Simulation summary

With optB88-vdW on rev-vdW-DF2 geometries, we obtain for an ordered monolayer of the phosphonic acid C11H26NO3P (R-PO(OH)2 → RPO3H* + ½ H2, R = 11-aminoundecyl) on pristine (111) facet of Cu (4.55 molecules per nm², 1 per cell) (remark: not checked against measurements; noisy by about 0.05 eV) a substrate workfunction (WF) before SAM deposition of 5.06 eV.
With optB88-vdW on rev-vdW-DF2 geometries, we obtain for an ordered monolayer of the alcohol C12H26O (R-OH → RO* + ½ H2, R = dodecyl) on pristine (0001) facet of Ru (4.54 molecules per nm², 2 per cell) (remark: not checked against measurements; noisy by about 0.05 eV) a substrate workfunction (WF) before SAM deposition of 5.32 eV.
Calculations on an ordered monolayer of the phosphonic acid C12H27O3P (R-PO(OH)2 → RPO3* + H2, R = dodecyl) on pristine (110) facet of Mo (4.09 molecules per nm², 2 per cell) with optB88-vdW on rev-vdW-DF2 geometries (remark: not checked against measurements; noisy by about 0.05 eV) yield a substrate workfunction (WF) before SAM deposition of 4.85 eV.